At the r2SCAN+U level, MnHfTiO6 [P4_2nm] shows a mean Mn spin magnetic moment including the spin polarization it induces of 3 μB.
According to r²SCAN, FeGeOSe [Pca21] has a mean Fe spin magnetic moment including the spin polarization it induces of 4 μB.
At the r²SCAN level, ScOsO4 [P2_1/c] shows a mean Os spin magnetic moment including the spin polarization it induces of 2.51 μB.
According to r²SCAN, Sr4Ta3VO12 [Im-3m] has a mean V spin magnetic moment including the spin polarization it induces of 1.99 μB.
According to r2SCAN+U+rVV10, CsCo2RhCl8 [R-3] has a mean Co spin magnetic moment including the spin polarization it induces of 3 μB.
At the r²SCAN level, La2AlGe2 [C2/c] shows a mean La spin magnetic moment including the spin polarization it induces of 0.32 μB.
According to r²SCAN, LiMgIrO4 [Imma] has a mean Ir spin magnetic moment including the spin polarization it induces of 2 μB.
According to r2SCAN+U, Ni2PdF8 [C2/m] has a mean Ni spin magnetic moment including the spin polarization it induces of 2 μB.